First-principles data

| formula | case | functional | remark | mole fraction x at the 1 Torr vapor-pressure temperature |
|---|---|---|---|---|
| gaseous Al2(NiPr2)2H4 in the saturated vapor over solid Al2(NiPr2)2H4 | C2/c phase, molecular solid, 2 formula units in each primitive cell | rev-vdW-DF2 | this method missed its lab check on differences between like compounds; melting and decomposition are ignored; this method overstates metal-organics' vapor pressures, on average over tenfold; a very soft mode may overstate the entropy and pressure; this functional's sublimation energies depend on the pseudopotentials | 1 |
| gaseous Sn2F4 in the saturated vapor over solid Sn2F4 | molecules joined by long bonds, space group C2/c, 4 formula units per primitive cell | r2SCAN+rVV10//rev-vdW-DF2 | the same calculation in rev-vdW-DF2 missed its lab check on differences between like compounds; melting and decomposition are ignored | 0.63 |
| gaseous ReC5O5 in the saturated vapor over solid Re2(CO)10 | C2/c phase, molecular solid, 2 formula units in each primitive cell | PBE0-D4//rev-vdW-DF2 | the same calculation in rev-vdW-DF2 missed its lab check on differences between like compounds; melting and decomposition are ignored; this method overstates metal-organics' vapor pressures, on average over tenfold | 6.8e-12 |
| gaseous ZnC5H13NO in the saturated vapor over solid Zn4(dmae)4(Me)4 | molecular crystal, space group P42/n, 2 formula units per primitive cell | r2SCAN+rVV10//rev-vdW-DF2 | the same calculation in rev-vdW-DF2 missed its lab check on differences between like compounds; melting and decomposition are ignored | 0.47 |
| gaseous MoCl4O in the saturated vapor over solid Mo2O2Cl8 | molecular crystal, space group P-1, 1 formula unit per primitive cell | rev-vdW-DF2 | this method missed its lab check on differences between like compounds; melting and decomposition are ignored; this functional's sublimation energies depend on the pseudopotentials | 1 |
| gaseous InBr3 in the saturated vapor over solid InBr3 | layered, space group C2/m, Z = 2 per primitive cell | PBE0-D4//rev-vdW-DF2 | the same calculation in rev-vdW-DF2 missed its lab check on differences between like compounds; melting and decomposition are ignored; the volume may be wrong, to judge by measurements | 0.64 |
| gaseous Os3(CO)12 in the saturated vapor over solid Os3(CO)12 | molecular crystal, space group P21/c, 4 formula units per primitive cell | r2SCAN+rVV10//rev-vdW-DF2 | the same calculation in rev-vdW-DF2 missed its lab check on differences between like compounds; melting and decomposition are ignored | 1 |
| gaseous Nb2Cl10 in the saturated vapor over solid Nb2Cl10 | molecular crystal, space group P21/c, 2 formula units per primitive cell | PBE0-D4//rev-vdW-DF2 | the same calculation in rev-vdW-DF2 missed its lab check on differences between like compounds; melting and decomposition are ignored | 2.3e-05 |
| gaseous Ga2(mmp)2(Me)4 in the saturated vapor over solid Ga2(mmp)2(Me)4 | molecular crystal, SG P21/c, 2 f.u./primitive cell, hypothetical packing modeled on the In analog | r2SCAN+rVV10//rev-vdW-DF2 | the same calculation in rev-vdW-DF2 missed its lab check on differences between like compounds; melting and decomposition are ignored | 1 |
| gaseous Al2(C4H7O3)2(Me)4 in the saturated vapor over solid Al2(C4H7O3)2(Me)4 (C4H7O3 has SMILES COC(=O)C(C)[O-]) | molecular crystal, SG P21/c, 2 f.u./primitive cell, hypothetical packing modeled on the Ga analog | rev-vdW-DF2 | this method missed its lab check on differences between like compounds; melting and decomposition are ignored; this method overstates metal-organics' vapor pressures, on average over tenfold; this functional's sublimation energies depend on the pseudopotentials | 0.93 |
| gaseous ZnC7H15NS2 in the saturated vapor over solid Zn2(S2CNEt2)2(Et)2 | P21/c phase, molecular solid, 2 formula units in each primitive cell | PBE0-D4//rev-vdW-DF2 | the same calculation in rev-vdW-DF2 missed its lab check on differences between like compounds; melting and decomposition are ignored; this method overstates metal-organics' vapor pressures, on average over tenfold | 1 |
| gaseous BiI3 in the saturated vapor over solid BiI3 | layered, space group R-3, Z = 2 per primitive cell | r2SCAN-D4//rev-vdW-DF2 | the same calculation in rev-vdW-DF2 missed its lab check on differences between like compounds; melting and decomposition are ignored | 1 |